Formula; Symmetry; Case; Method; Remark; Result
Ba2SrLa3Ca6; I4mm, tetragonal; -; PET-OMat-S (machine-learned potential); -; "arithmetic mean of the Voigt and Reuss shear moduli 9.22 GPa; Hill-averaged Young's modulus 23.14 GPa; highest Γ-point phonon frequency of the simulation cell 151.6 cm-1; ΔH_mix relative to BaSr2Ca3 (P4/mmm) and BaLa2Ca3 (P4/mmm) 13.23 meV per atom; polycrystalline Poisson's ratio ν (Hill average) 0.255; aggregate compressional wave velocity V_P 2.994 km s⁻¹"
Ba3Y; P-6m2, hexagonal; -; DFT-r2SCAN; -; lowest ω_opt(Γ) (< 0 if imaginary) 17.31 cm-1
CaScTaAu2; I-4m2, tetragonal; -; DFT-PBEsol; -; V/N 22.3 Å^3/atom
MoPd4; I4/m, tetragonal; (001)-plane biaxial strain: +3%; SCAN; -; average DOS within approximately ±0.2 eV of the Fermi level 0.746 states/eV per atom
YAg2Al; Fm-3m, cubic; -; DFT-HSE06; -; V/N 19.9 Å^3/atom
Sr4SnS5; I4/mmm, tetragonal; -; PET-OMAD-S (machine-learned potential); -; V/N 26.1 Å^3/atom
PbMg2H6; P4/mmm, tetragonal; -; PET-OMAD-S (machine-learned potential); -; "C44 13.44 GPa; polycrystalline Poisson's ratio ν (Hill average) 0.335; aggregate compressional wave velocity V_P 4.119 km s⁻¹; polycrystalline transverse sound velocity 2.051 km s⁻¹; elastic Debye temperature θ_D 295.5 K"
VWO5; Amm2; on the lattice of RuWO5; DFT-r2SCAN; -; magnetization M 0.13 μB per atom
Ir3RhP4S4; R3; -; MACE-MPA-0 (machine-learned potential); -; V/N 15.6 Å^3/atom
Mg2ZrTi3O10; Cm, monoclinic; -; rigid-ion Morse (force field); -; V/N 12.2 Å^3/atom
TiMoC; P31m, trigonal; -; DFT-r2SCAN; -; "ρ_ph(300 K) in the ab plane 82.11 uOhm cm; phonon resistivity ρ_ph parallel to c at room temperature 139.3 uOhm cm; e-ph coupling constant 0.566; conduction-electron mean free path at room temperature 2.759 nm"
Sr4Ga6O12Te; I-43m, cubic; -; DFT-r2SCAN; -; conduction-band effective mass 0.37 m_e
PbTi2O5; Pmmn, orthorhombic; under 6 GPa; GFN1-xTB (tight binding); -; V/N 10.2 Å^3/atom
CaNaSCl; R3m, rhombohedral; -; rVV10; -; lowest ω_opt(Γ) (< 0 if imaginary) 99.90 cm-1
In2GaNSb2; P3m1, trigonal; (11-20)-plane biaxial strain: +3%; DFT-PBEsol; -; "average DOS within approximately ±0.2 eV of the Fermi level 0.268 states/eV per atom; orientationally averaged unscreened plasma frequency 2.419 eV; (ρλ)_avg over directions 44.53 10⁻¹⁶ Ω m²; energy relative to the unstrained structure 12.58 meV per atom; mean biaxial stress (tension positive) 2.370 GPa"
In2AlBAs4; Amm2, orthorhombic; constrained to the In2AlBP4 lattice; PET-OMAD-S (machine-learned potential); without LO-TO splitting; highest-frequency Γ mode without LO–TO splitting 622 cm-1